According to PBEsol + dilute-defect thermodynamics, Zr vacancy in Zr4Al3 (space group P6/mmm) (the 2d Zr site) (remark: not checked against measurements) has an effective defect formation energy in the stoichiometric compound at low temperature of 3.61 eV.

At the RPBE + dilute-defect thermodynamics level, Rh vacancy in RhAl (space group Pm-3m) (remark: not checked against measurements) shows an effective defect formation energy in the stoichiometric compound at low temperature of 0.76 eV.

According to PBEsol + dilute-defect thermodynamics, an Al monovacancy (V_Al) in zirconium trialuminide (space group I4/mmm) (the 4e Al site, D023 structure) (remark: not checked against measurements) has an effective defect formation energy in the stoichiometric compound at low temperature of 1.66 eV.

According to PBEsol + dilute-defect thermodynamics, an Al monovacancy (V_Al) in Cu2Al3 (space group P-3m1) (the 1a Al site) (remark: not checked against measurements) has an effective defect formation energy in the stoichiometric compound at low temperature of 0.62 eV.

According to PBEsol + dilute-defect thermodynamics, a Zr monovacancy (V_Zr) in zirconium disilicide (space group Cmcm) (remark: not checked against measurements) has an effective defect formation energy in the stoichiometric compound at low temperature of 1.22 eV.

At the RPBE + dilute-defect thermodynamics level, interstitial Al in Al3Ta (space group I4/mmm) (D022 structure) (remark: not checked against measurements; a host atom left its site as it relaxed; may not be converged with the cell's size) shows an effective defect formation energy in the stoichiometric compound at low temperature of 3.91 eV.

At the r²SCAN + dilute-defect thermodynamics level, a La monovacancy (V_La) in Al2La (space group Fd-3m) (remark: not checked against measurements) shows an effective defect formation energy in the stoichiometric compound at low temperature of 1.39 eV.

According to PBEsol + dilute-defect thermodynamics, an Al-on-Cu antisite defect (Al_Cu) in Cu3Al (space group Pmmn) (the 4e Cu site, with the a axis shorter than b) (remark: not checked against measurements) has an effective defect formation energy in the stoichiometric compound at low temperature of 0.39 eV.

At the PBEsol + dilute-defect thermodynamics level, Si on Rh's site in RhSi (space group P213) (remark: not checked against measurements; may not be converged with the cell's size) shows an effective defect formation energy in the stoichiometric compound at low temperature of 3.49 eV.

According to r²SCAN + dilute-defect thermodynamics, a Ti monovacancy (V_Ti) in pentatitanium trisilicide (space group P63/mcm) (the 6g Ti site) (remark: not checked against measurements) has an effective defect formation energy in the stoichiometric compound at low temperature of 3.47 eV.

At the PBEsol + dilute-defect thermodynamics level, interstitial Si (Si_i) in osmium monosilicide (space group Pm-3m) (remark: not checked against measurements; a host atom left its site as it relaxed; may not be converged with the cell's size) shows an effective defect formation energy in the stoichiometric compound at low temperature of 7.01 eV.

According to PBEsol + dilute-defect thermodynamics, an Al-on-Mo antisite defect (Al_Mo) in Mo3Al (space group Pm-3n) (remark: not checked against measurements) has an effective defect formation energy in the stoichiometric compound at low temperature of 1.36 eV.

According to RPBE + dilute-defect thermodynamics, interstitial Ti (Ti_i) in titanium disilicide (space group Fddd) (with a the shortest axis and c the longest) (remark: not checked against measurements; a host atom left its site as it relaxed) has an effective defect formation energy in the stoichiometric compound at low temperature of 3.78 eV.

At the RPBE + dilute-defect thermodynamics level, a Ru-on-Al antisite defect (Ru_Al) in ruthenium aluminide (space group Pm-3m) (remark: not checked against measurements) shows an effective defect formation energy in the stoichiometric compound at low temperature of 1.04 eV.

At the RPBE + dilute-defect thermodynamics level, interstitial Hf (Hf_i) in dihafnium silicide (space group I4/mcm) (remark: not checked against measurements) shows an effective defect formation energy in the stoichiometric compound at low temperature of 7.37 eV.

At the r²SCAN + dilute-defect thermodynamics level, substitutional Si (Si_Y) in the off-centre configuration in yttrium monosilicide (space group Cmcm) (remark: not checked against measurements) shows an effective defect formation energy in the stoichiometric compound at low temperature of 2.84 eV.

At the PBEsol + dilute-defect thermodynamics level, Al vacancy in PtAl2 (space group Fm-3m) (remark: not checked against measurements) shows an effective defect formation energy in the stoichiometric compound at low temperature of 2.17 eV.

At the RPBE + dilute-defect thermodynamics level, interstitial Si (Si_i) in hafnium monosilicide (space group Pnma) (remark: not checked against measurements) shows an effective defect formation energy in the stoichiometric compound at low temperature of 4.49 eV.

According to r²SCAN + dilute-defect thermodynamics, interstitial W (W_i) in tungsten disilicide (space group I4/mmm) (remark: not checked against measurements; a host atom left its site as it relaxed; may not be converged with the cell's size) has an effective defect formation energy in the stoichiometric compound at low temperature of 9.91 eV.

At the PBEsol + dilute-defect thermodynamics level, a Hf-on-Al antisite defect (Hf_Al) in HfAl (space group Cmcm) (remark: not checked against measurements) shows an effective defect formation energy in the stoichiometric compound at low temperature of 1.16 eV.

At the r²SCAN + dilute-defect thermodynamics level, interstitial Os (Os_i) in Os2Al3 (space group I4/mmm) (remark: not checked against measurements) shows an effective defect formation energy in the stoichiometric compound at low temperature of 7.20 eV.

According to RPBE + dilute-defect thermodynamics, Nb on Al's site in Al3Nb (space group I4/mmm) (the 2b Al site, D022 structure) (remark: not checked against measurements) has an effective defect formation energy in the stoichiometric compound at low temperature of 1.63 eV.

At the PBEsol + dilute-defect thermodynamics level, a Mo-on-Al antisite defect (Mo_Al) in Al8Mo3 (space group C2/m) (the 4i Al site whose nearest neighbor is Mo at 2.55 Å, cell with β = 101°) (remark: not checked against measurements) shows an effective defect formation energy in the stoichiometric compound at low temperature of 2.03 eV.

According to PBEsol + dilute-defect thermodynamics, a Pd monovacancy (V_Pd) in Pd2Al3 (space group P-3m1) (remark: not checked against measurements) has an effective defect formation energy in the stoichiometric compound at low temperature of 0.91 eV.